Si(100)-(2×1), with one Cl on each dimer atom, etch step (*Si)SiCl3 + *Si-Cl → *Si-*Si + SiCl4(g), where the two that stay were already bonded before the step (SiCl4 leaving, with a neighbour's Cl; once the site has reacted with 2 HCl), 1.18 nm² cell
functional: transition-state theory on HSE06-D3(BJ)//r²SCAN+rVV10
remark: r2SCAN+rVV10 missed its lab check on barriers; includes the strain of a crowded layer
log10 of the rate constant of crossing the barrier in s⁻¹ (25 °C): -12.7
log10 of the rate constant of crossing the barrier in s⁻¹ (250 °C): -1.4
log10 of the rate constant of crossing the barrier in s⁻¹ (600 °C): 4.6

otherwise unpassivated Si(001)-(2×1) with Ge in the topmost layer, reaction H* + H* → H2(g) (recombinative desorption) at neighbouring atoms of two dimers in one row (Ge-H and Ge-H), periodic surface cell, 2.36 nm²
functional: transition-state theory on HSE06-D3(BJ)//r²SCAN+rVV10
remark: r2SCAN+rVV10 missed its lab check on barriers; a state with two lone dangling bonds may have a lower, spin-polarized form
log10 of the rate constant of crossing the barrier in s⁻¹ (from the start of the path, 400 °C): 2.1
log10 of the rate constant of crossing the barrier in s⁻¹ (from the start of the path, 600 °C): 4.7
log10 of the rate constant of crossing the barrier in s⁻¹ (from the start of the path, 800 °C): 6.3
log10 of the rate constant of crossing the barrier in s⁻¹ (from the start of the path, 1000 °C): 7.4